rhombohedral InCuSTe (11-20) surface [R3m, #160], 4.2 Å film by DFT (PBEsol) → mean distance to the nearest neighbour 2.379 Å, distance between the film's outermost nuclei 2.997 Å, shortest distance between two atoms 2.278 Å
monoclinic SnSi2CGe2 (010) surface [Cm, #8], 3.7 Å film by DFT (PBE) → mean distance to the nearest neighbour 2.070 Å, distance between the film's outermost nuclei 3.131 Å, shortest distance between two atoms 1.795 Å
wurtzite ZnS (10-10) surface, 13.3 Å film by DFT (PBE) → mean distance to the nearest neighbour 2.310 Å, distance between the film's outermost nuclei 11.43 Å, shortest distance between two atoms 2.224 Å
monoclinic ordered NiGe0.5Si0.5 (010) surface [P21/m, #11], 3.4 Å film by DFT (PBE) → mean distance to the nearest neighbour 2.259 Å, distance between the film's outermost nuclei 3.101 Å, shortest distance between two atoms 2.218 Å
rhombohedral ZnCuSe2 (11-20) surface [R3m, #160], 7.9 Å film by DFT (PBE) → mean distance to the nearest neighbour 2.362 Å, distance between the film's outermost nuclei 6.585 Å, shortest distance between two atoms 2.330 Å
hexagonal RuMo (11-20) surface [P-6m2, #187], 6.8 Å film by DFT (PBEsol) → mean distance to the nearest neighbour 2.580 Å, distance between the film's outermost nuclei 5.291 Å, shortest distance between two atoms 2.552 Å
Ni2Co2Fe, (100)-oriented film, about 11 Å thick (on the ordered crystal's own axes), with Cu for the outermost Co by DFT (PBEsol) → mean distance to the nearest neighbour 2.428 Å, height between the outermost atoms 9.838 Å, distance from a replaced site to the nearest atom of the rest of the film 2.440 Å
monoclinic ordered MnSi0.5Ge0.5 (100) surface [P21, #4], 9.3 Å film by DFT (PBE) → mean distance to the nearest neighbour 2.372 Å, distance between the film's outermost nuclei 8.033 Å, shortest distance between two atoms 2.321 Å
rhombohedral CdSiN2 (11-20) surface [R3m, #160], 7.9 Å film by DFT (PBE) → mean distance to the nearest neighbour 1.833 Å, distance between the film's outermost nuclei 7.375 Å, shortest distance between two atoms 1.650 Å
orthorhombic VTiGe2 (100) surface [Imm2, #44], 8.0 Å film by DFT (PBEsol) → mean distance to the nearest neighbour 2.525 Å, distance between the film's outermost nuclei 6.375 Å, shortest distance between two atoms 2.483 Å
CoWP [Pnma], (001) surface, 10.0 Å film by DFT (r2SCAN) → mean distance to the nearest neighbour 2.240 Å, distance between the film's outermost nuclei 8.788 Å, shortest distance between two atoms 2.148 Å
orthorhombic CoTiSi (010) surface [Pnma, #62], 3.7 Å film by DFT (PBEsol) → mean distance to the nearest neighbour 2.333 Å, distance between the film's outermost nuclei 2.051 Å, shortest distance between two atoms 2.318 Å
B1 ZrN (110) surface, 9.7 Å film by DFT (PBE) → mean distance to the nearest neighbour 2.219 Å, distance between the film's outermost nuclei 7.958 Å, shortest distance between two atoms 2.179 Å
orthorhombic KO4Cl (001) surface, 7.4 Å film by DFT (PBE) → mean distance to the nearest neighbour 1.698 Å, distance between the film's outermost nuclei 6.610 Å, shortest distance between two atoms 1.444 Å
tetragonal WGeSi (110) surface [I4mm, #107], 4.6 Å film by DFT (PBEsol) → mean distance to the nearest neighbour 2.539 Å, distance between the film's outermost nuclei 2.883 Å, shortest distance between two atoms 2.490 Å
Zn2MgS3, (010)-oriented film, about 12 Å thick ({110} on the underlying cubic axes), with Se for the outermost S by DFT (LDA) → mean distance to the nearest neighbour 2.314 Å, height between the outermost atoms 10.29 Å, distance from a replaced site to the nearest atom of the rest of the film 2.336 Å
ThOs2Si2 [I4/mmm], (100) surface, 4.2 Å film by DFT (r2SCAN) → mean distance to the nearest neighbour 2.480 Å, distance between the film's outermost nuclei 2.817 Å, shortest distance between two atoms 2.337 Å
tetragonal ordered CdS0.5Se0.5 (100) surface [P4/nmm, #129], 4.0 Å film by DFT (r2SCAN) → mean distance to the nearest neighbour 2.548 Å, distance between the film's outermost nuclei 2.490 Å, shortest distance between two atoms 2.495 Å
orthorhombic Al5Cu3Ir (010) surface [Imm2, #44], 13.0 Å film by DFT (PBEsol) → mean distance to the nearest neighbour 2.492 Å, distance between the film's outermost nuclei 11.21 Å, shortest distance between two atoms 2.450 Å
WMo, (001) film, about 13 Å thick ({110} on the underlying cubic axes), with Re for the outermost Mo by DFT (PBEsol) → mean distance to the nearest neighbour 2.665 Å, height between the outermost atoms 11.02 Å, distance from a replaced site to the nearest atom of the rest of the film 2.611 Å
GaSb-I (110) surface, 13.2 Å film by DFT (PBE) → mean distance to the nearest neighbour 2.679 Å, distance between the film's outermost nuclei 11.53 Å, shortest distance between two atoms 2.662 Å
TiSi, (110)-oriented film, about 7 Å thick, with N for the outermost Si by DFT (PBE) → mean distance to the nearest neighbour 2.167 Å, height between the outermost atoms 4.499 Å, distance from a replaced site to the nearest atom of the rest of the film 1.967 Å
rhombohedral ordered AlP0.2As0.6Sb0.2 (11-20) surface [R3m, #160], 8.1 Å film by DFT (LDA) → mean distance to the nearest neighbour 2.420 Å, distance between the film's outermost nuclei 7.312 Å, shortest distance between two atoms 2.313 Å
tetragonal Al3Cu (110) surface [P4/mmm, #123], 9.8 Å film by DFT (PBEsol) → mean distance to the nearest neighbour 2.601 Å, distance between the film's outermost nuclei 8.083 Å, shortest distance between two atoms 2.482 Å
cubic ZrOS (001) surface [P213, #198], 5.6 Å film by DFT (LDA) → mean distance to the nearest neighbour 2.103 Å, distance between the film's outermost nuclei 4.285 Å, shortest distance between two atoms 1.896 Å
rhombohedral TaSiC2 (11-20) surface [R3m, #160], 6.4 Å film by DFT (PBEsol) → mean distance to the nearest neighbour 1.884 Å, distance between the film's outermost nuclei 4.861 Å, shortest distance between two atoms 1.794 Å
monoclinic ordered WSe1.5S0.5 [Cm, #8], free-standing 2D crystal, 2 layers by PBE+D3(BJ) → mean distance to the nearest neighbour 2.472 Å, height between the outermost atoms 9.768 Å, mean spacing of the layers 6.348 Å
trigonal NbTiC (11-20) surface [P3m1, #156], 7.7 Å film by DFT (PBE) → mean distance to the nearest neighbour 2.079 Å, distance between the film's outermost nuclei 6.073 Å, shortest distance between two atoms 2.016 Å
tetragonal AlZr2N3 (001) surface [I4/mmm, #139], 20.0 Å film by DFT (PBEsol) → mean distance to the nearest neighbour 2.080 Å, distance between the film's outermost nuclei 17.49 Å, shortest distance between two atoms 1.957 Å
hexagonal CrMo3N4 (11-20) surface [P-6m2, #187], 5.6 Å film by DFT (PBE) (remark: doubtful) → mean distance to the nearest neighbour 2.023 Å, distance between the film's outermost nuclei 4.161 Å, shortest distance between two atoms 1.927 Å
hexagonal TiAs (11-20) surface [P63/mmc, #194], 5.4 Å film by DFT (PBEsol) → mean distance to the nearest neighbour 2.440 Å, distance between the film's outermost nuclei 4.035 Å, shortest distance between two atoms 2.395 Å
Mg5S3Se2 [Cm], (010) surface, 6.1 Å film by DFT (PBEsol) → mean distance to the nearest neighbour 2.415 Å, distance between the film's outermost nuclei 4.467 Å, shortest distance between two atoms 2.363 Å